Relaxed structures from a DFT study of the reaction O-H* + O-ZrBr3* → (O)2ZrBr2* + HBr (later ligand exchange; following O-H* + ZrBr4 → O-ZrBr3* + HBr; the grafted Zr is bonded to two O and one OH of the surface) on hydroxylated monoclinic ZrO2(-111), with 4.5 bridging OH per nm²

They can include metastable forms and reference structures, such as a clean host or a free molecule. Learned potentials proposed many of the starting structures, and made any amorphous part.

A slab (Br3H11O78Zr37), relaxed in r2SCAN+rVV10 with the first 45 atoms held:
129
Lattice="11.9703 0 0 -4.9808 11.1149 0 0 0 25" pbc="T T F"
H 0.136 2.003 6.001
H 6.455 5.707 6.001
H 0.808 9.414 6
H 7.439 2.71 6.131
H 1.79 6.416 6.131
H -3.862 10.115 6.135
O -0.314 2.757 6.399
O 6.005 6.461 6.4
O 0.357 10.167 6.4
O 7.946 3.331 6.665
O 2.297 7.037 6.664
O -3.355 10.739 6.665
O 10.665 0.424 7.316
O 5.014 4.129 7.315
O -0.636 7.834 7.316
O 4.15 0.677 7.63
O 8.146 0.699 7.563
Zr 9.684 2.355 7.648
O -1.501 4.382 7.631
O 2.496 4.404 7.561
Zr 4.033 6.059 7.648
O -3.154 8.109 7.562
O 4.819 8.087 7.63
Zr -1.617 9.764 7.648
Zr 3.741 2.632 8.046
Zr -1.91 6.337 8.046
Zr 4.411 10.042 8.046
Zr 6.226 0.108 8.101
Zr 0.575 3.813 8.1
Zr 6.894 7.518 8.101
O 1.75 2.014 8.175
O 8.07 5.719 8.178
O 2.42 9.424 8.178
Zr 0.501 0.4 8.405
Zr 6.821 4.106 8.405
Zr 1.17 7.811 8.405
O 5.89 2.14 8.743
O 0.24 5.845 8.743
O 6.559 9.55 8.743
O -0.659 2.231 9.026
O 5.661 5.936 9.027
O 0.01 9.641 9.027
O 8.57 3.07 9.241
O 2.919 6.775 9.241
O -2.731 10.48 9.24
O 3.793 3.023 9.999
O -1.843 6.71 9.998
O 4.48 10.473 9.963
O 6.669 0.196 10.301
O 1.045 3.907 10.33
O 7.352 7.588 10.304
O 0.241 0.314 10.536
O 6.572 4.038 10.539
O 0.91 7.722 10.546
Zr 6.216 9.435 10.84
Zr 5.543 2.052 10.856
Zr -0.082 5.73 10.863
O 4.247 0.464 11.028
O -1.406 4.175 11.005
O 4.903 7.872 10.966
Zr -0.249 2.323 11.158
Zr 6.033 6.045 11.168
Zr 2.968 7.261 11.248
Zr 0.381 9.753 11.154
Zr 8.624 3.57 11.259
Zr -2.691 10.975 11.261
O 4.087 5.444 11.428
O -1.552 9.13 11.426
Zr 8.416 0.176 11.535
O 9.771 1.742 11.485
Zr 2.781 3.847 11.646
Zr -2.871 7.556 11.579
O 1.816 1.871 11.89
O 8.104 5.581 11.909
O 2.433 9.312 11.864
O 7.307 2.012 12.062
O 1.656 5.712 12.145
O -4.003 9.365 12.057
O 5.09 10.209 12.396
O 4.58 2.916 12.48
O -1.081 6.616 12.491
O -0.102 3.023 13.115
O 6.131 6.618 13.173
O 0.464 10.235 13.217
O 3.307 7.42 13.383
O -2.302 11.001 13.367
O 8.997 3.702 13.455
O 8.133 0.115 13.671
O 0.135 0.24 13.681
O -3.176 7.498 13.7
O 2.448 3.753 13.754
Zr 2.244 9.222 14
Zr 1.526 1.705 14.1
Zr 7.826 5.525 14.06
Zr -3.651 9.534 14.235
Zr 7.853 2.109 14.299
O 6.62 3.87 14.299
Zr 2.138 5.837 14.331
Zr 5.257 10.776 14.301
Zr -1.084 7.04 14.435
O 0.928 7.693 14.423
Zr 4.584 3.326 14.464
Zr -1.165 3.656 14.627
O 4.196 5.298 14.648
O 6.446 9.001 14.75
Zr -0.712 10.914 14.726
O 9.916 1.683 14.792
O 0.197 5.294 14.816
Zr 4.978 7.331 14.759
O 5.841 1.398 14.918
O 3.385 1.7 14.974
O -1.613 9.035 15.016
O -2.316 5.473 15.122
O 3.999 9.236 15.077
O 0.394 2.628 15.707
O 6.658 6.338 15.734
O -3.555 11.079 15.721
O 1.27 10.208 15.815
O 3.129 6.864 16.025
O 7.882 2.132 16.331
H 0.231 1.964 16.386
H 6.444 5.658 16.39
H 2.742 7.586 16.531
H 1.13 9.57 16.528
H -2.986 11.081 16.507
Zr 6.397 1.144 16.927
Br 5.093 3.461 17.381
Br -1.02 11.063 17.638
Br 2.616 10.871 18.735

A slab (Br2H10O78Zr37), relaxed in r2SCAN+rVV10 with the first 45 atoms held:
127
Lattice="11.9703 0 0 -4.9808 11.1149 0 0 0 25" pbc="T T F"
H 0.136 2.003 6.001
H 6.455 5.707 6.001
H 0.808 9.414 6
H 7.439 2.71 6.131
H 1.79 6.416 6.131
H -3.862 10.115 6.135
O -0.314 2.757 6.399
O 6.005 6.461 6.4
O 0.357 10.167 6.4
O 7.946 3.331 6.665
O 2.297 7.037 6.664
O -3.355 10.739 6.665
O 10.665 0.424 7.316
O 5.014 4.129 7.315
O -0.636 7.834 7.316
O 4.15 0.677 7.63
O 8.146 0.699 7.563
Zr 9.684 2.355 7.648
O -1.501 4.382 7.631
O 2.496 4.404 7.561
Zr 4.033 6.059 7.648
O -3.154 8.109 7.562
O 4.819 8.087 7.63
Zr -1.617 9.764 7.648
Zr 3.741 2.632 8.046
Zr -1.91 6.337 8.046
Zr 4.411 10.042 8.046
Zr 6.226 0.108 8.101
Zr 0.575 3.813 8.1
Zr 6.894 7.518 8.101
O 1.75 2.014 8.175
O 8.07 5.719 8.178
O 2.42 9.424 8.178
Zr 0.501 0.4 8.405
Zr 6.821 4.106 8.405
Zr 1.17 7.811 8.405
O 5.89 2.14 8.743
O 0.24 5.845 8.743
O 6.559 9.55 8.743
O -0.659 2.231 9.026
O 5.661 5.936 9.027
O 0.01 9.641 9.027
O 8.57 3.07 9.241
O 2.919 6.775 9.241
O -2.731 10.48 9.24
O 3.783 2.998 9.993
O -1.843 6.7 9.993
O 4.471 10.431 9.99
O 6.666 0.182 10.314
O 1.041 3.906 10.319
O 7.353 7.592 10.31
O 0.249 0.308 10.538
O 6.558 4.022 10.539
O 0.912 7.727 10.549
Zr 6.204 9.441 10.843
Zr 5.551 2.041 10.862
Zr -0.081 5.728 10.861
O -1.407 4.178 11.034
O 4.916 7.884 11.033
O 4.247 0.453 11.084
Zr -0.264 2.336 11.117
Zr 6.041 6.033 11.172
Zr 0.4 9.742 11.186
Zr 8.607 3.538 11.278
Zr 2.965 7.265 11.253
Zr -2.67 10.954 11.258
O 9.76 1.74 11.423
O 4.085 5.445 11.399
O -1.578 9.124 11.424
Zr 8.426 0.18 11.582
Zr 2.796 3.866 11.619
Zr -2.869 7.524 11.562
O 1.784 1.854 11.88
O 8.101 5.546 11.897
O 2.483 9.303 11.86
O 7.298 1.982 12.053
O 1.653 5.718 12.122
O -4.024 9.366 12.098
O 4.556 2.924 12.463
O -1.076 6.625 12.477
O 5.276 10.375 12.468
O -0.183 2.874 13.118
O 6.109 6.524 13.179
O 0.45 10.097 13.221
O 3.281 7.39 13.395
O -2.443 11.002 13.437
O 8.944 3.635 13.482
O 8.13 0.062 13.683
O 2.403 3.767 13.699
O -3.2 7.404 13.656
Zr 1.498 1.768 14.023
Zr 2.224 9.188 14.019
Zr 7.798 5.447 14.067
Zr -3.644 9.395 14.183
Zr 2.112 5.82 14.337
Zr 7.759 2.021 14.434
O 6.588 3.827 14.382
Zr -1.107 6.994 14.432
Zr 5.256 10.72 14.429
Zr 4.541 3.278 14.465
O 0.901 7.642 14.478
O 0.295 0.141 14.568
Zr -1.225 3.602 14.642
O 4.164 5.26 14.65
O 0.15 5.237 14.734
O 6.46 8.857 14.741
O 5.723 1.387 14.766
Zr 4.97 7.263 14.775
Zr -0.73 10.954 14.79
O 9.889 1.644 14.876
O 3.235 1.734 14.989
O -1.741 8.99 15.023
O -2.341 5.43 15.134
O 4.032 9.191 15.092
O 0.403 2.68 15.71
O 6.641 6.268 15.754
O 1.407 10.12 15.804
O 3.11 6.833 16.034
O 7.699 1.82 16.371
H 0.207 1.999 16.362
H 6.406 5.562 16.376
H 1.063 9.487 16.447
H 2.72 7.561 16.529
O 4.31 0.069 16.737
Zr 6.041 0.977 17.046
Br 4.915 3.406 17.367
Br 1.855 10.988 19.2

A slab (Br2H10O78Zr37), relaxed in r2SCAN+rVV10 with the first 45 atoms held:
127
Lattice="11.9703 0 0 -4.9808 11.1149 0 0 0 25" pbc="T T F"
H 0.136 2.003 6.001
H 6.455 5.707 6.001
H 0.808 9.414 6
H 7.439 2.71 6.131
H 1.79 6.416 6.131
H -3.862 10.115 6.135
O -0.314 2.757 6.399
O 6.005 6.461 6.4
O 0.357 10.167 6.4
O 7.946 3.331 6.665
O 2.297 7.037 6.664
O -3.355 10.739 6.665
O 10.665 0.424 7.316
O 5.014 4.129 7.315
O -0.636 7.834 7.316
O 4.15 0.677 7.63
O 8.146 0.699 7.563
Zr 9.684 2.355 7.648
O -1.501 4.382 7.631
O 2.496 4.404 7.561
Zr 4.033 6.059 7.648
O -3.154 8.109 7.562
O 4.819 8.087 7.63
Zr -1.617 9.764 7.648
Zr 3.741 2.632 8.046
Zr -1.91 6.337 8.046
Zr 4.411 10.042 8.046
Zr 6.226 0.108 8.101
Zr 0.575 3.813 8.1
Zr 6.894 7.518 8.101
O 1.75 2.014 8.175
O 8.07 5.719 8.178
O 2.42 9.424 8.178
Zr 0.501 0.4 8.405
Zr 6.821 4.106 8.405
Zr 1.17 7.811 8.405
O 5.89 2.14 8.743
O 0.24 5.845 8.743
O 6.559 9.55 8.743
O -0.659 2.231 9.026
O 5.661 5.936 9.027
O 0.01 9.641 9.027
O 8.57 3.07 9.241
O 2.919 6.775 9.241
O -2.731 10.48 9.24
O 3.796 3.024 9.993
O -1.848 6.716 9.997
O 4.475 10.466 9.97
O 6.678 0.195 10.295
O 1.036 3.904 10.319
O 7.353 7.589 10.313
O 0.243 0.316 10.538
O 6.574 4.037 10.541
O 0.908 7.72 10.544
Zr 5.558 2.039 10.84
Zr 6.218 9.439 10.844
Zr -0.094 5.731 10.863
O 4.246 0.47 11.008
O -1.413 4.171 11.009
O 4.909 7.872 10.987
Zr 0.39 9.744 11.134
Zr -0.256 2.324 11.152
Zr 6.034 6.047 11.173
Zr 8.617 3.559 11.275
Zr 2.966 7.265 11.259
Zr -2.685 10.976 11.261
O 4.088 5.441 11.429
O -1.548 9.13 11.431
O 9.767 1.741 11.484
Zr 8.414 0.175 11.557
Zr 2.768 3.859 11.615
Zr -2.872 7.562 11.586
O 1.815 1.873 11.886
O 8.097 5.58 11.925
O 2.441 9.305 11.872
O 7.295 2.008 12.078
O 1.652 5.705 12.124
O -4.002 9.376 12.07
O 5.114 10.239 12.404
O 4.598 2.937 12.456
O -1.11 6.593 12.489
O -0.101 3.02 13.111
O 0.469 10.284 13.149
O 6.11 6.568 13.203
O 3.337 7.381 13.39
O -2.295 11.018 13.37
O 8.965 3.688 13.476
O 8.14 0.122 13.688
O 2.466 3.763 13.717
O -3.172 7.508 13.715
O 0.157 0.245 13.765
Zr 2.212 9.217 14.032
Zr 1.548 1.719 14.092
Zr 7.838 5.524 14.073
Zr 2.137 5.822 14.333
O 0.908 7.65 14.258
Zr -3.629 9.545 14.267
Zr 5.257 10.775 14.316
Zr 7.82 2.088 14.395
Zr 4.605 3.29 14.396
Zr -1.078 7.048 14.432
O 6.638 3.876 14.476
Zr -1.168 3.65 14.621
O 6.449 9.004 14.75
Zr -0.637 10.937 14.675
O 9.913 1.702 14.839
O 0.202 5.292 14.836
O 4.195 5.251 14.798
Zr 4.963 7.323 14.778
O 5.818 1.425 14.905
O 3.389 1.729 14.993
O -1.581 9.053 15.029
O -2.312 5.467 15.131
O 4 9.241 15.073
O 0.411 2.627 15.701
O 6.704 6.406 15.75
O 1.179 10.079 15.679
O -3.464 11.049 15.789
O 3.044 6.925 16.008
O 7.848 1.804 16.419
H 0.229 1.942 16.355
H 6.569 5.784 16.472
H 2.639 7.66 16.485
H -2.901 11.036 16.573
Zr 6.629 0.436 16.911
Br 4.266 0.791 17.905
Br 2.973 10.202 18.629

A slab (Br2H10O78Zr37), relaxed in r2SCAN+rVV10 with the first 45 atoms held:
127
Lattice="11.9703 0 0 -4.9808 11.1149 0 0 0 25" pbc="T T F"
H 0.136 2.003 6.001
H 6.455 5.707 6.001
H 0.808 9.414 6
H 7.439 2.71 6.131
H 1.79 6.416 6.131
H -3.862 10.115 6.135
O -0.314 2.757 6.399
O 6.005 6.461 6.4
O 0.357 10.167 6.4
O 7.946 3.331 6.665
O 2.297 7.037 6.664
O -3.355 10.739 6.665
O 10.665 0.424 7.316
O 5.014 4.129 7.315
O -0.636 7.834 7.316
O 4.15 0.677 7.63
O 8.146 0.699 7.563
Zr 9.684 2.355 7.648
O -1.501 4.382 7.631
O 2.496 4.404 7.561
Zr 4.033 6.059 7.648
O -3.154 8.109 7.562
O 4.819 8.087 7.63
Zr -1.617 9.764 7.648
Zr 3.741 2.632 8.046
Zr -1.91 6.337 8.046
Zr 4.411 10.042 8.046
Zr 6.226 0.108 8.101
Zr 0.575 3.813 8.1
Zr 6.894 7.518 8.101
O 1.75 2.014 8.175
O 8.07 5.719 8.178
O 2.42 9.424 8.178
Zr 0.501 0.4 8.405
Zr 6.821 4.106 8.405
Zr 1.17 7.811 8.405
O 5.89 2.14 8.743
O 0.24 5.845 8.743
O 6.559 9.55 8.743
O -0.659 2.231 9.026
O 5.661 5.936 9.027
O 0.01 9.641 9.027
O 8.57 3.07 9.241
O 2.919 6.775 9.241
O -2.731 10.48 9.24
O 3.795 3.026 10.001
O -1.844 6.709 9.997
O 4.478 10.47 9.965
O 6.673 0.201 10.301
O 1.048 3.904 10.327
O 7.35 7.587 10.304
O 0.244 0.316 10.537
O 6.571 4.036 10.539
O 0.911 7.722 10.547
Zr 6.215 9.433 10.839
Zr 5.545 2.054 10.861
Zr -0.082 5.727 10.862
O 4.245 0.469 11.019
O -1.405 4.171 10.998
O 4.9 7.875 10.97
Zr 0.389 9.748 11.139
Zr -0.248 2.322 11.154
Zr 6.028 6.046 11.169
Zr 8.626 3.569 11.26
Zr 2.963 7.278 11.268
Zr -2.687 10.972 11.254
O 4.082 5.451 11.436
O -1.553 9.125 11.423
Zr 8.413 0.169 11.541
O 9.773 1.741 11.487
Zr 2.785 3.85 11.644
Zr -2.875 7.555 11.576
O 1.825 1.866 11.896
O 8.096 5.579 11.912
O 2.42 9.325 11.89
O 7.312 2.016 12.081
O 1.655 5.707 12.144
O -4.012 9.364 12.059
O 5.103 10.219 12.401
O 4.592 2.936 12.482
O -1.1 6.592 12.489
O -0.08 3.03 13.104
O 6.122 6.613 13.177
O 0.433 10.255 13.179
O 3.308 7.428 13.396
O -2.323 10.982 13.356
O 9.008 3.706 13.452
O 8.147 0.136 13.669
O 0.14 0.241 13.739
O -3.183 7.499 13.698
O 2.465 3.746 13.764
Zr 1.556 1.696 14.102
Zr 7.824 5.534 14.064
Zr 2.184 9.269 14.086
Zr -3.671 9.525 14.24
Zr 7.887 2.114 14.309
Zr 2.138 5.845 14.326
O 0.902 7.68 14.348
Zr 5.244 10.78 14.305
O 6.654 3.875 14.369
Zr -1.086 7.026 14.43
Zr 4.58 3.331 14.469
Zr -1.141 3.662 14.612
O 4.193 5.31 14.685
Zr -0.728 10.831 14.691
O 5.828 1.483 14.814
O 9.94 1.715 14.794
O 0.202 5.296 14.83
Zr 4.956 7.34 14.757
O 6.428 9 14.754
O 3.408 1.662 14.993
O -1.634 9.013 15.024
O -2.316 5.465 15.128
O 3.988 9.262 15.105
O 0.42 2.623 15.7
O 6.65 6.355 15.739
O 1.207 10.246 15.72
O -3.486 11.038 15.753
O 3.063 6.895 16.019
O 7.929 1.711 16.372
H 0.247 1.952 16.37
H 6.415 5.647 16.359
H 2.624 7.619 16.479
H -2.924 11.018 16.541
Zr 6.255 0.928 16.679
Br 5.141 3.376 17.337
Br -0.924 10.979 17.887

A slab (Br2H10O78Zr37), relaxed in r2SCAN+rVV10 with the first 45 atoms held:
127
Lattice="11.9703 0 0 -4.9808 11.1149 0 0 0 25" pbc="T T F"
H 0.136 2.003 6.001
H 6.455 5.707 6.001
H 0.808 9.414 6
H 7.439 2.71 6.131
H 1.79 6.416 6.131
H -3.862 10.115 6.135
O -0.314 2.757 6.399
O 6.005 6.461 6.4
O 0.357 10.167 6.4
O 7.946 3.331 6.665
O 2.297 7.037 6.664
O -3.355 10.739 6.665
O 10.665 0.424 7.316
O 5.014 4.129 7.315
O -0.636 7.834 7.316
O 4.15 0.677 7.63
O 8.146 0.699 7.563
Zr 9.684 2.355 7.648
O -1.501 4.382 7.631
O 2.496 4.404 7.561
Zr 4.033 6.059 7.648
O -3.154 8.109 7.562
O 4.819 8.087 7.63
Zr -1.617 9.764 7.648
Zr 3.741 2.632 8.046
Zr -1.91 6.337 8.046
Zr 4.411 10.042 8.046
Zr 6.226 0.108 8.101
Zr 0.575 3.813 8.1
Zr 6.894 7.518 8.101
O 1.75 2.014 8.175
O 8.07 5.719 8.178
O 2.42 9.424 8.178
Zr 0.501 0.4 8.405
Zr 6.821 4.106 8.405
Zr 1.17 7.811 8.405
O 5.89 2.14 8.743
O 0.24 5.845 8.743
O 6.559 9.55 8.743
O -0.659 2.231 9.026
O 5.661 5.936 9.027
O 0.01 9.641 9.027
O 8.57 3.07 9.241
O 2.919 6.775 9.241
O -2.731 10.48 9.24
O 3.786 3.006 9.997
O -1.842 6.701 9.992
O 4.472 10.429 9.989
O 6.668 0.188 10.31
O 1.042 3.903 10.322
O 7.352 7.593 10.309
O 0.251 0.31 10.538
O 6.559 4.023 10.541
O 0.91 7.723 10.549
Zr 6.205 9.439 10.842
Zr 5.544 2.047 10.87
Zr -0.077 5.725 10.86
O -1.409 4.177 11.025
O 4.913 7.887 11.032
O 4.244 0.457 11.062
Zr -0.266 2.335 11.118
Zr 6.035 6.037 11.175
Zr 0.408 9.737 11.161
Zr -2.667 10.954 11.25
Zr 8.609 3.543 11.273
Zr 2.959 7.28 11.277
O 9.757 1.741 11.428
O 4.085 5.449 11.413
O -1.575 9.12 11.419
Zr 8.421 0.169 11.578
Zr 2.804 3.867 11.631
Zr -2.869 7.523 11.559
O 1.789 1.852 11.885
O 8.094 5.553 11.9
O 2.463 9.312 11.88
O 7.297 1.986 12.065
O 1.653 5.712 12.127
O -4.024 9.367 12.096
O 4.56 2.924 12.482
O -1.094 6.603 12.474
O 5.277 10.372 12.463
O -0.168 2.892 13.114
O 6.102 6.53 13.187
O 0.416 10.137 13.183
O 3.291 7.395 13.409
O -2.422 10.99 13.419
O 8.945 3.646 13.472
O 8.141 0.083 13.67
O 2.42 3.763 13.721
O -3.196 7.416 13.663
Zr 1.515 1.769 14.021
Zr 7.79 5.461 14.07
Zr 2.164 9.24 14.113
Zr -3.651 9.401 14.179
Zr 2.11 5.832 14.339
Zr 7.769 2.038 14.383
O 6.596 3.829 14.393
Zr -1.107 6.992 14.426
O 0.872 7.635 14.387
Zr 5.25 10.731 14.419
O 0.301 0.15 14.547
Zr 4.544 3.278 14.51
Zr -1.217 3.61 14.635
O 0.148 5.248 14.75
O 4.16 5.267 14.71
O 6.451 8.87 14.735
Zr -0.705 10.928 14.718
O 5.721 1.401 14.759
Zr 4.946 7.279 14.779
O 9.896 1.665 14.852
O 3.256 1.689 14.994
O -1.742 9.014 15.045
O -2.346 5.429 15.134
O 4.02 9.228 15.116
O 0.42 2.686 15.699
O 1.275 10.175 15.71
O 6.634 6.28 15.755
O 3.044 6.883 16.026
O 7.774 1.717 16.35
H 0.245 2.023 16.375
H 6.397 5.57 16.37
H 2.627 7.604 16.514
O 4.124 0.043 16.835
Zr 6.245 0.714 16.925
Br 5.009 3.199 17.347
H -0.855 10.314 17.306
Br 1.807 10.822 19.202

A slab (Br2H10O78Zr37), relaxed in r2SCAN+rVV10 with the first 45 atoms held:
127
Lattice="11.9703 0 0 -4.9808 11.1149 0 0 0 25" pbc="T T F"
H 0.136 2.003 6.001
H 6.455 5.707 6.001
H 0.808 9.414 6
H 7.439 2.71 6.131
H 1.79 6.416 6.131
H -3.862 10.115 6.135
O -0.314 2.757 6.399
O 6.005 6.461 6.4
O 0.357 10.167 6.4
O 7.946 3.331 6.665
O 2.297 7.037 6.664
O -3.355 10.739 6.665
O 10.665 0.424 7.316
O 5.014 4.129 7.315
O -0.636 7.834 7.316
O 4.15 0.677 7.63
O 8.146 0.699 7.563
Zr 9.684 2.355 7.648
O -1.501 4.382 7.631
O 2.496 4.404 7.561
Zr 4.033 6.059 7.648
O -3.154 8.109 7.562
O 4.819 8.087 7.63
Zr -1.617 9.764 7.648
Zr 3.741 2.632 8.046
Zr -1.91 6.337 8.046
Zr 4.411 10.042 8.046
Zr 6.226 0.108 8.101
Zr 0.575 3.813 8.1
Zr 6.894 7.518 8.101
O 1.75 2.014 8.175
O 8.07 5.719 8.178
O 2.42 9.424 8.178
Zr 0.501 0.4 8.405
Zr 6.821 4.106 8.405
Zr 1.17 7.811 8.405
O 5.89 2.14 8.743
O 0.24 5.845 8.743
O 6.559 9.55 8.743
O -0.659 2.231 9.026
O 5.661 5.936 9.027
O 0.01 9.641 9.027
O 8.57 3.07 9.241
O 2.919 6.775 9.241
O -2.731 10.48 9.24
O 3.783 2.998 9.993
O -1.843 6.7 9.993
O 4.471 10.431 9.99
O 6.666 0.182 10.314
O 1.04 3.906 10.319
O 7.353 7.592 10.31
O 0.249 0.308 10.538
O 6.558 4.022 10.539
O 0.912 7.727 10.549
Zr 6.204 9.441 10.843
Zr 5.55 2.041 10.862
Zr -0.08 5.729 10.86
O -1.407 4.178 11.035
O 4.916 7.884 11.033
O 4.247 0.453 11.085
Zr -0.264 2.336 11.117
Zr 6.041 6.034 11.171
Zr 0.4 9.742 11.186
Zr 8.607 3.538 11.278
Zr 2.965 7.265 11.253
Zr -2.671 10.955 11.258
O 9.76 1.74 11.424
O 4.086 5.445 11.399
O -1.578 9.124 11.424
Zr 8.426 0.18 11.582
Zr 2.796 3.866 11.62
Zr -2.869 7.524 11.562
O 1.784 1.854 11.88
O 8.101 5.546 11.896
O 2.483 9.303 11.86
O 7.299 1.982 12.053
O 1.652 5.718 12.122
O -4.023 9.366 12.098
O 4.556 2.925 12.463
O -1.076 6.625 12.477
O 5.276 10.375 12.468
O -0.183 2.875 13.118
O 6.109 6.523 13.179
O 0.45 10.096 13.221
O 3.281 7.39 13.395
O -2.442 11.004 13.438
O 8.943 3.635 13.482
O 8.13 0.061 13.683
O 2.403 3.767 13.698
O -3.2 7.404 13.656
Zr 1.498 1.768 14.023
Zr 2.224 9.187 14.019
Zr 7.798 5.447 14.067
Zr -3.643 9.395 14.183
Zr 2.111 5.82 14.337
Zr 7.758 2.019 14.433
O 6.589 3.826 14.386
Zr -1.107 6.994 14.432
Zr 5.256 10.72 14.429
Zr 4.542 3.278 14.466
O 0.9 7.643 14.479
O 0.295 0.14 14.567
Zr -1.226 3.601 14.641
O 0.15 5.238 14.733
O 4.164 5.26 14.651
O 6.461 8.857 14.741
O 5.722 1.387 14.761
Zr 4.97 7.263 14.775
Zr -0.73 10.957 14.788
O 9.888 1.645 14.873
O 3.234 1.736 14.992
O -1.741 8.989 15.022
O -2.341 5.43 15.134
O 4.033 9.19 15.09
O 0.402 2.679 15.711
O 6.641 6.27 15.754
O 1.411 10.117 15.809
O 3.109 6.833 16.032
O 7.701 1.804 16.37
H 0.202 1.998 16.361
H 6.408 5.565 16.378
H 1.047 9.481 16.439
H 2.718 7.562 16.527
O 4.31 0.062 16.736
Zr 6.041 0.97 17.051
Br 4.925 3.403 17.367
Br 1.829 11.029 19.235

A slab (Br2H10O78Zr37), relaxed in r2SCAN+rVV10 with the first 45 atoms held:
127
Lattice="11.9703 0 0 -4.9808 11.1149 0 0 0 27.5" pbc="T T F"
H 0.136 2.003 6.001
H 6.455 5.707 6.001
H 0.808 9.414 6
H 7.439 2.71 6.131
H 1.79 6.416 6.131
H -3.862 10.115 6.135
O -0.314 2.757 6.399
O 6.005 6.461 6.4
O 0.357 10.167 6.4
O 7.946 3.331 6.665
O 2.297 7.037 6.664
O -3.355 10.739 6.665
O 10.665 0.424 7.316
O 5.014 4.129 7.315
O -0.636 7.834 7.316
O 4.15 0.677 7.63
O 8.146 0.699 7.563
Zr 9.684 2.355 7.648
O -1.501 4.382 7.631
O 2.496 4.404 7.561
Zr 4.033 6.059 7.648
O -3.154 8.109 7.562
O 4.819 8.087 7.63
Zr -1.617 9.764 7.648
Zr 3.741 2.632 8.046
Zr -1.91 6.337 8.046
Zr 4.411 10.042 8.046
Zr 6.226 0.108 8.101
Zr 0.575 3.813 8.1
Zr 6.894 7.518 8.101
O 1.75 2.014 8.175
O 8.07 5.719 8.178
O 2.42 9.424 8.178
Zr 0.501 0.4 8.405
Zr 6.821 4.106 8.405
Zr 1.17 7.811 8.405
O 5.89 2.14 8.743
O 0.24 5.845 8.743
O 6.559 9.55 8.743
O -0.659 2.231 9.026
O 5.661 5.936 9.027
O 0.01 9.641 9.027
O 8.57 3.07 9.241
O 2.919 6.775 9.241
O -2.731 10.48 9.24
O 3.783 2.998 9.993
O -1.843 6.7 9.993
O 4.471 10.431 9.99
O 6.666 0.182 10.314
O 1.041 3.906 10.319
O 7.353 7.592 10.31
O 0.249 0.308 10.538
O 6.558 4.022 10.539
O 0.912 7.727 10.549
Zr 6.204 9.441 10.843
Zr 5.551 2.041 10.862
Zr -0.081 5.728 10.861
O -1.407 4.178 11.034
O 4.916 7.884 11.033
O 4.247 0.453 11.084
Zr -0.264 2.336 11.117
Zr 6.041 6.033 11.172
Zr 0.4 9.742 11.186
Zr 8.607 3.538 11.278
Zr 2.965 7.265 11.253
Zr -2.67 10.954 11.258
O 9.76 1.74 11.423
O 4.085 5.445 11.399
O -1.578 9.124 11.424
Zr 8.426 0.18 11.582
Zr 2.796 3.866 11.619
Zr -2.869 7.524 11.562
O 1.784 1.854 11.88
O 8.101 5.546 11.897
O 2.483 9.303 11.86
O 7.299 1.982 12.053
O 1.653 5.717 12.122
O -4.024 9.366 12.098
O 4.556 2.924 12.463
O -1.076 6.625 12.478
O 5.276 10.375 12.468
O -0.183 2.874 13.118
O 6.109 6.524 13.179
O 0.45 10.097 13.221
O 3.281 7.39 13.395
O -2.443 11.002 13.437
O 8.944 3.635 13.482
O 8.13 0.062 13.683
O 2.403 3.767 13.699
O -3.2 7.404 13.656
Zr 1.498 1.768 14.023
Zr 2.224 9.188 14.019
Zr 7.798 5.447 14.067
Zr -3.644 9.395 14.183
Zr 2.112 5.82 14.337
Zr 7.759 2.021 14.433
O 6.588 3.827 14.382
Zr -1.107 6.994 14.432
Zr 5.256 10.72 14.429
Zr 4.541 3.278 14.465
O 0.901 7.642 14.478
O 0.295 0.141 14.568
Zr -1.225 3.602 14.642
O 4.164 5.26 14.649
O 0.151 5.237 14.734
O 6.46 8.857 14.741
O 5.723 1.388 14.766
Zr 4.97 7.263 14.775
Zr -0.73 10.954 14.79
O 9.889 1.644 14.876
O 3.235 1.734 14.989
O -1.741 8.99 15.023
O -2.341 5.43 15.134
O 4.032 9.191 15.092
O 0.403 2.68 15.71
O 6.641 6.268 15.755
O 1.407 10.121 15.803
O 3.11 6.833 16.034
O 7.699 1.821 16.371
H 0.207 1.998 16.361
H 6.406 5.561 16.375
H 1.064 9.487 16.447
H 2.72 7.56 16.529
O 4.31 0.069 16.737
Zr 6.041 0.978 17.046
Br 4.915 3.406 17.367
Br 1.855 10.988 19.199
